{"formula": "cubic yttrium oxide", "sg": "#206", "case": "O_{i}–Al_{Y} center, charge +1, spin 1/2, on the Y site with 6 O at a mean 2.28 Å, about C1 symmetry, nucleus: Y with 7 O at 2.23 to 2.51 Å, 2.25 Å from the atom with the most spin", "xc": "DD-PBE0 on HSE06 geometries", "remark": "this charge is never the stable one; the isotropic part lacks core polarization", "⁸⁹Y Fermi contact coupling a_iso [MHz]": 6.10, "⁸⁹Y uniaxial hyperfine constant (A∥ − a_iso)/2 [MHz]": 0.27}